Relaxed structures from a DFT study of Ga on As's site at the As core of the Lomer edge dislocation in GaAs (F-43m)

They can include metastable forms and reference structures, such as a clean host or a free molecule. Learned potentials proposed many of the starting structures, and made any amorphous part.

The defect in the dipole's cell (As279Ga281), relaxed in r2SCAN:
560
Lattice="19.9079 -20.1493 -2.0116 19.9108 20.1493 1.9971 0 0 16.0337" pbc="T T T"
Ga 19.948 -18.001 -0.008
As 22.042 -16.567 -0.009
As 18.077 -16.504 -0.008
Ga 24.425 -12.291 -0.01
Ga 20.439 -12.248 -0.008
Ga 16.543 -12.141 -0.007
Ga 12.629 -11.977 -0.006
As 26.503 -10.895 -0.011
As 18.53 -10.754 -0.007
As 22.452 -10.813 -0.01
As 10.614 -10.673 -0.005
As 14.636 -10.677 -0.007
Ga 8.631 -6.676 -0.004
Ga 12.596 -6.675 -0.006
Ga 32.986 -6.716 -0.01
Ga 16.495 -6.565 -0.007
Ga 20.361 -6.478 -0.009
Ga 24.37 -6.468 -0.011
Ga 28.493 -6.437 -0.011
As 10.613 -5.363 -0.005
As 6.725 -5.224 -0.004
As 14.501 -5.225 -0.005
As 18.351 -5.037 -0.008
As 22.309 -5.028 -0.009
As 26.351 -4.984 -0.011
As 34.717 -4.946 -0.013
Ga 30.121 -4.581 -0.012
Ga 9.397 -1.24 -0.005
Ga 11.832 -1.241 -0.004
Ga 5.551 -0.824 -0.002
Ga 15.676 -0.824 -0.007
Ga 1.54 -0.741 -0.001
Ga 19.689 -0.744 -0.008
Ga 23.723 -0.697 -0.009
Ga 37.323 -0.69 -0.014
Ga 27.797 -0.623 -0.011
Ga 33.251 -0.612 -0.014
As 19.557 -19.402 1.997
Ga 18.292 -15.089 1.996
Ga 22.254 -15.144 1.996
As 20.329 -13.67 1.996
As 24.341 -13.743 1.995
As 16.474 -13.517 1.997
Ga 18.529 -9.361 1.997
Ga 22.455 -9.366 1.995
Ga 26.488 -9.418 2.006
Ga 30.481 -9.436 1.99
Ga 10.614 -9.331 1.999
Ga 14.626 -9.332 1.997
As 8.605 -8.017 2
As 12.623 -8.016 1.998
As 16.577 -7.933 1.998
As 20.469 -7.901 1.996
As 24.464 -7.933 1.994
As 28.485 -7.908 2.004
Ga 10.614 -4.031 2
Ga 6.844 -3.864 2
Ga 14.385 -3.865 1.999
Ga 18.158 -3.626 1.997
Ga 22.127 -3.596 1.995
Ga 26.219 -3.512 1.987
Ga 34.827 -3.492 2.029
Ga 30.568 -3.324 2.016
As 8.79 -2.513 1.999
As 12.438 -2.514 2
As 5.12 -2.216 2.002
As 16.108 -2.215 1.997
As 20.045 -2.148 1.997
As 24.051 -2.117 1.994
As 36.998 -2.114 1.99
As 28.199 -1.997 2.015
As 32.857 -1.982 2.019
Ga 8.178 1.906 2.001
Ga 13.047 1.906 1.998
Ga 4.051 2.096 2.003
Ga 17.178 2.095 1.997
Ga 21.19 2.145 1.996
Ga 25.121 2.212 1.995
Ga 35.93 2.218 1.99
Ga 28.793 2.678 1.992
Ga 32.255 2.68 1.991
As 10.613 3.1 2
As 6.237 3.463 2.001
As 14.99 3.463 1.998
As 19.095 3.581 1.997
As 23.061 3.642 1.996
As 26.769 3.932 1.994
As 34.278 3.934 1.991
As 30.523 4.279 1.992
Ga 8.584 7.702 2
Ga 12.629 7.7 1.999
Ga 16.717 7.854 1.998
Ga 20.704 7.897 1.996
Ga 24.597 8.006 1.994
Ga 28.51 8.171 1.993
As 10.61 9.219 2
As 14.63 9.251 1.999
As 18.688 9.334 1.997
As 22.61 9.394 1.995
As 26.502 9.471 1.994
Ga 24.643 13.584 1.994
Ga 16.796 13.667 1.998
Ga 20.778 13.667 1.997
As 18.833 15.128 1.997
As 22.785 15.112 1.996
Ga 19.949 -18.001 4.001
As 22.042 -16.567 4
As 18.08 -16.501 4.003
Ga 24.423 -12.294 4.003
Ga 20.44 -12.246 4
Ga 16.543 -12.14 4.002
Ga 12.629 -11.976 4.002
As 26.5 -10.902 4.007
As 18.53 -10.754 4.001
As 22.453 -10.812 3.999
As 10.614 -10.672 4.003
As 14.637 -10.677 4.002
Ga 8.632 -6.676 4.005
Ga 12.597 -6.675 4.003
Ga 16.498 -6.564 4.002
Ga 20.37 -6.476 4
Ga 24.384 -6.469 3.996
Ga 28.477 -6.376 3.994
Ga 32.574 -6.335 4.03
As 10.614 -5.363 4.004
As 6.727 -5.225 4.005
As 14.503 -5.225 4.003
As 18.355 -5.038 4.001
As 22.32 -5.029 3.998
As 26.36 -4.974 3.992
As 34.702 -4.971 4.008
As 30.525 -4.83 4.019
Ga 9.397 -1.24 4.004
Ga 11.832 -1.241 4.004
Ga 5.552 -0.824 4.007
Ga 15.676 -0.824 4.002
Ga 1.541 -0.741 4.008
Ga 19.69 -0.743 4.001
Ga 23.725 -0.697 3.999
Ga 37.327 -0.691 3.998
Ga 27.78 -0.601 4.001
Ga 33.268 -0.591 4.009
As 7.748 0.526 4.006
As 13.479 0.527 4.003
As 3.677 0.693 4.008
As 17.552 0.693 4.001
As 21.582 0.745 4.001
As 25.602 0.837 4.008
As 35.449 0.841 4.003
As 29.278 1.343 3.998
As 31.768 1.347 3.998
Ga 10.61 4.624 4.005
Ga 6.396 4.904 4.007
Ga 14.83 4.903 4.003
Ga 18.886 5.003 4.002
Ga 22.848 5.055 4
Ga 26.679 5.304 3.997
Ga 34.37 5.307 3.995
Ga 30.525 5.578 3.996
As 8.576 6.204 4.007
As 12.649 6.203 4.005
As 16.794 6.405 4.004
As 20.81 6.477 4.001
As 24.664 6.63 3.999
As 28.514 6.838 3.997
As 32.534 6.839 3.996
Ga 14.674 10.712 4.022
Ga 18.695 10.776 4.003
Ga 22.614 10.787 3.999
Ga 26.514 10.816 3.998
As 16.682 12.216 4.008
As 20.672 12.248 4.002
As 24.563 12.216 3.998
Ga 22.982 16.524 4.001
Ga 19.015 16.559 4.007
As 21.095 18.002 4.001
As 12.629 12.232 4.066
As 19.554 -19.402 6.004
Ga 18.296 -15.085 6.005
Ga 22.253 -15.145 6.005
As 20.331 -13.668 6.004
As 24.341 -13.745 6.006
As 16.474 -13.516 6.006
Ga 18.53 -9.36 6.005
Ga 22.455 -9.366 6.003
Ga 26.497 -9.398 6.002
Ga 30.516 -9.402 6.003
Ga 10.615 -9.331 6.008
Ga 14.626 -9.332 6.006
As 8.605 -8.017 6.009
As 12.623 -8.016 6.007
As 16.578 -7.933 6.006
As 20.471 -7.9 6.004
As 24.464 -7.93 6.002
As 28.507 -7.877 6
Ga 10.615 -4.031 6.008
Ga 6.844 -3.865 6.009
Ga 14.387 -3.865 6.007
Ga 18.161 -3.626 6.005
Ga 22.133 -3.597 6.003
Ga 26.226 -3.521 5.999
Ga 34.828 -3.505 6.009
Ga 30.523 -3.361 6.015
As 8.79 -2.514 6.008
As 12.439 -2.515 6.008
As 5.12 -2.216 6.011
As 16.11 -2.215 6.005
As 20.049 -2.149 6.004
As 24.06 -2.118 6.002
As 36.993 -2.112 6
As 28.218 -2.014 5.998
As 32.83 -2.01 6
Ga 8.179 1.906 6.01
Ga 13.047 1.906 6.007
Ga 4.051 2.096 6.012
Ga 17.178 2.095 6.006
Ga 21.19 2.145 6.005
Ga 25.117 2.217 6.011
Ga 35.934 2.222 6.004
Ga 28.792 2.682 6
Ga 32.256 2.686 5.999
As 10.613 3.101 6.009
As 6.237 3.463 6.011
As 14.99 3.463 6.008
As 19.095 3.582 6.006
As 23.059 3.645 6.007
As 26.768 3.934 6.003
As 34.28 3.937 6.001
As 30.523 4.282 6.002
Ga 8.591 7.708 6.012
Ga 12.626 7.705 6.01
Ga 16.718 7.853 6.011
Ga 20.702 7.9 6.004
Ga 24.597 8.007 6.003
Ga 28.51 8.172 6.001
As 10.613 9.231 6.016
As 14.633 9.244 6.027
As 18.687 9.335 6.008
As 22.61 9.395 6.004
As 26.502 9.472 6.002
Ga 24.644 13.585 6.003
Ga 16.769 13.681 6.014
Ga 20.775 13.673 6.007
As 18.825 15.122 6.007
As 22.786 15.111 6.005
Ga 19.947 -18.002 8.008
As 22.04 -16.569 8.008
As 18.079 -16.501 8.006
Ga 24.428 -12.287 8.007
Ga 20.441 -12.246 8.009
Ga 16.544 -12.14 8.01
Ga 12.629 -11.976 8.012
As 26.508 -10.888 8.006
As 18.531 -10.753 8.01
As 22.453 -10.811 8.007
As 10.614 -10.672 8.013
As 14.637 -10.677 8.011
Ga 8.632 -6.676 8.013
Ga 12.597 -6.675 8.011
Ga 16.498 -6.564 8.01
Ga 20.369 -6.476 8.008
Ga 24.381 -6.47 8.006
Ga 28.467 -6.38 8.006
Ga 32.573 -6.373 8.005
As 10.614 -5.363 8.012
As 6.726 -5.225 8.013
As 14.503 -5.225 8.011
As 18.355 -5.038 8.009
As 22.32 -5.028 8.008
As 26.357 -4.975 8.006
As 34.69 -4.973 8.004
As 30.521 -4.853 8.006
Ga 9.398 -1.24 8.012
Ga 11.832 -1.241 8.012
Ga 5.551 -0.824 8.015
Ga 15.678 -0.825 8.01
Ga 1.539 -0.742 8.015
Ga 19.693 -0.745 8.009
Ga 23.73 -0.7 8.008
Ga 37.324 -0.69 8.003
Ga 27.815 -0.621 8.005
Ga 33.236 -0.613 8.004
As 7.748 0.525 8.014
As 13.48 0.526 8.011
As 3.676 0.692 8.016
As 17.554 0.692 8.009
As 21.586 0.744 8.008
As 25.617 0.823 8.008
As 35.434 0.829 8.002
As 29.28 1.345 8.006
As 31.768 1.349 8.004
Ga 10.612 4.625 8.014
Ga 6.398 4.905 8.015
Ga 14.828 4.904 8.012
Ga 18.885 5.004 8.011
Ga 22.844 5.061 8.008
Ga 26.68 5.307 8.006
Ga 34.369 5.31 8.004
Ga 30.524 5.582 8.005
As 8.579 6.206 8.016
As 12.648 6.206 8.015
As 16.794 6.404 8.015
As 20.807 6.48 8.009
As 24.664 6.631 8.007
As 28.514 6.841 8.006
As 32.534 6.841 8.004
Ga 14.64 10.758 8.017
Ga 18.688 10.782 8.012
Ga 22.612 10.788 8.008
Ga 26.514 10.816 8.007
As 16.678 12.219 8.014
As 20.67 12.249 8.009
As 24.563 12.216 8.007
As 12.628 12.272 8.013
Ga 22.981 16.524 8.009
Ga 19.011 16.557 8.012
As 21.093 18.001 8.009
As 19.556 -19.403 10.013
Ga 18.292 -15.09 10.013
Ga 22.252 -15.145 10.01
As 20.329 -13.67 10.012
As 24.34 -13.745 10.007
As 16.474 -13.517 10.014
Ga 18.53 -9.36 10.014
Ga 22.455 -9.366 10.012
Ga 26.497 -9.398 10.01
Ga 30.516 -9.401 10.008
Ga 10.614 -9.331 10.017
Ga 14.626 -9.332 10.015
As 8.605 -8.017 10.018
As 12.623 -8.016 10.015
As 16.578 -7.933 10.015
As 20.471 -7.9 10.013
As 24.464 -7.93 10.011
As 28.506 -7.877 10.012
Ga 10.615 -4.031 10.016
Ga 6.844 -3.865 10.017
Ga 14.386 -3.865 10.015
Ga 18.161 -3.626 10.013
Ga 22.133 -3.597 10.013
Ga 26.226 -3.521 10.013
Ga 34.827 -3.505 9.999
Ga 30.522 -3.361 9.996
As 8.79 -2.514 10.016
As 12.439 -2.515 10.017
As 5.12 -2.216 10.019
As 16.11 -2.215 10.014
As 20.049 -2.15 10.013
As 24.06 -2.118 10.013
As 36.993 -2.112 10.005
As 28.217 -2.014 10.013
As 32.83 -2.01 10.009
Ga 8.179 1.905 10.018
Ga 13.047 1.905 10.015
Ga 4.051 2.095 10.019
Ga 17.177 2.095 10.013
Ga 21.19 2.144 10.012
Ga 25.115 2.218 10.004
Ga 35.933 2.222 10
Ga 28.792 2.683 10.012
Ga 32.256 2.686 10.009
As 10.613 3.099 10.016
As 6.237 3.462 10.018
As 14.99 3.462 10.015
As 19.095 3.58 10.014
As 23.058 3.645 10.009
As 26.768 3.934 10.009
As 34.279 3.937 10.007
As 30.523 4.283 10.008
Ga 8.595 7.715 10.017
Ga 12.629 7.715 10.016
Ga 16.709 7.864 10.015
Ga 20.7 7.901 10.014
Ga 24.596 8.007 10.011
Ga 28.51 8.172 10.011
As 10.614 9.24 10.017
As 14.628 9.262 10.016
As 18.686 9.336 10.015
As 22.609 9.395 10.012
As 26.501 9.472 10.011
Ga 24.644 13.585 10.011
Ga 16.762 13.686 10.015
Ga 20.773 13.674 10.013
As 18.823 15.123 10.014
As 22.785 15.111 10.012
Ga 19.948 -18.002 12.017
As 22.041 -16.567 12.016
As 18.077 -16.504 12.017
Ga 24.422 -12.295 12.01
Ga 20.439 -12.248 12.016
Ga 16.543 -12.141 12.018
Ga 12.629 -11.977 12.02
As 26.499 -10.902 12.005
As 18.53 -10.754 12.018
As 22.451 -10.813 12.015
As 10.613 -10.673 12.02
As 14.636 -10.677 12.019
Ga 8.632 -6.676 12.022
Ga 12.597 -6.675 12.019
Ga 16.497 -6.564 12.019
Ga 20.369 -6.476 12.016
Ga 24.383 -6.469 12.016
Ga 28.476 -6.375 12.017
Ga 32.572 -6.334 11.98
As 10.614 -5.363 12.021
As 6.726 -5.225 12.021
As 14.503 -5.225 12.02
As 18.355 -5.038 12.017
As 22.32 -5.029 12.017
As 26.359 -4.974 12.02
As 34.701 -4.971 12
As 30.523 -4.829 11.993
Ga 9.397 -1.241 12.02
Ga 11.831 -1.241 12.021
Ga 5.551 -0.824 12.023
Ga 15.676 -0.825 12.018
Ga 1.54 -0.741 12.023
Ga 19.689 -0.744 12.017
Ga 23.723 -0.698 12.016
Ga 37.325 -0.691 12.008
Ga 27.776 -0.598 12.007
Ga 33.268 -0.592 12
As 7.747 0.525 12.022
As 13.479 0.527 12.019
As 3.676 0.692 12.024
As 17.551 0.693 12.017
As 21.581 0.745 12.016
As 25.599 0.839 12.006
As 35.448 0.841 12.002
As 29.278 1.343 12.013
As 31.767 1.347 12.01
Ga 10.611 4.626 12.019
Ga 6.397 4.905 12.021
Ga 14.828 4.904 12.018
Ga 18.885 5.004 12.017
Ga 22.847 5.056 12.016
Ga 26.679 5.305 12.015
Ga 34.37 5.307 12.012
Ga 30.524 5.578 12.014
As 8.578 6.206 12.018
As 12.648 6.206 12.017
As 16.794 6.405 12.015
As 20.809 6.477 12.016
As 24.664 6.63 12.015
As 28.514 6.838 12.015
As 32.533 6.839 12.013
Ga 14.639 10.758 12.015
Ga 18.687 10.782 12.017
Ga 22.611 10.789 12.016
Ga 26.514 10.816 12.015
As 16.677 12.219 12.016
As 20.67 12.249 12.017
As 24.562 12.216 12.015
As 12.627 12.272 12.02
Ga 22.981 16.524 12.016
Ga 19.011 16.557 12.016
As 21.093 18.001 12.017
As 19.555 -19.403 14.022
Ga 18.293 -15.09 14.021
Ga 22.254 -15.144 14.02
As 20.329 -13.67 14.021
As 24.341 -13.743 14.018
As 16.474 -13.518 14.023
Ga 18.529 -9.361 14.022
Ga 22.454 -9.367 14.019
Ga 26.487 -9.418 14.006
Ga 30.48 -9.436 14.02
Ga 10.614 -9.331 14.025
Ga 14.625 -9.332 14.023
As 8.605 -8.017 14.026
As 12.622 -8.016 14.024
As 16.577 -7.933 14.023
As 20.469 -7.901 14.02
As 24.463 -7.933 14.019
As 28.484 -7.908 14.007
Ga 10.614 -4.031 14.025
Ga 6.843 -3.864 14.025
Ga 14.385 -3.865 14.024
Ga 18.157 -3.626 14.021
Ga 22.126 -3.596 14.021
Ga 26.217 -3.512 14.025
Ga 34.824 -3.491 13.979
Ga 30.554 -3.318 13.995
As 8.79 -2.514 14.025
As 12.438 -2.514 14.025
As 5.119 -2.216 14.027
As 16.108 -2.215 14.022
As 20.044 -2.148 14.021
As 24.05 -2.116 14.021
As 36.996 -2.114 14.015
As 28.193 -1.992 13.992
As 32.852 -1.983 13.99
Ga 8.179 1.906 14.026
Ga 13.046 1.906 14.023
Ga 4.05 2.096 14.028
Ga 17.178 2.095 14.021
Ga 21.189 2.145 14.02
Ga 25.12 2.213 14.02
Ga 35.929 2.218 14.014
Ga 28.792 2.678 14.02
Ga 32.255 2.68 14.018
As 10.613 3.101 14.024
As 6.237 3.463 14.025
As 14.99 3.463 14.022
As 19.095 3.582 14.021
As 23.061 3.642 14.021
As 26.769 3.932 14.018
As 34.278 3.934 14.016
As 30.523 4.279 14.018
Ga 8.591 7.708 14.022
Ga 12.625 7.705 14.022
Ga 16.717 7.854 14.019
Ga 20.703 7.898 14.021
Ga 24.597 8.006 14.02
Ga 28.51 8.171 14.019
As 10.612 9.231 14.018
As 14.632 9.245 14.005
As 18.687 9.334 14.02
As 22.609 9.395 14.019
As 26.502 9.471 14.019
Ga 24.644 13.585 14.019
Ga 16.768 13.682 14.016
Ga 20.775 13.673 14.02
As 18.824 15.122 14.02
As 22.786 15.111 14.02
As 7.747 0.526 16.031
As 13.479 0.527 16.027
As 3.676 0.693 16.032
As 17.551 0.693 16.026
As 21.581 0.745 16.025
As 25.61 0.826 16.024
As 35.438 0.832 16.019
As 29.277 1.337 16.022
As 31.766 1.341 16.021
Ga 10.61 4.624 16.029
Ga 6.396 4.904 16.03
Ga 14.83 4.903 16.027
Ga 18.885 5.003 16.026
Ga 22.848 5.055 16.025
Ga 26.68 5.304 16.023
Ga 34.37 5.306 16.021
Ga 30.525 5.578 16.022
As 8.576 6.204 16.027
As 12.649 6.203 16.027
As 16.794 6.405 16.026
As 20.81 6.477 16.025
As 24.664 6.629 16.023
As 28.514 6.837 16.023
As 32.534 6.839 16.021
Ga 14.673 10.714 16.011
Ga 18.695 10.775 16.026
Ga 22.613 10.787 16.024
Ga 26.514 10.815 16.023
As 12.626 12.234 15.968
As 16.682 12.216 16.022
As 20.672 12.248 16.024
As 24.563 12.216 16.023
Ga 22.981 16.524 16.024
Ga 19.014 16.558 16.02
As 21.094 18.002 16.025
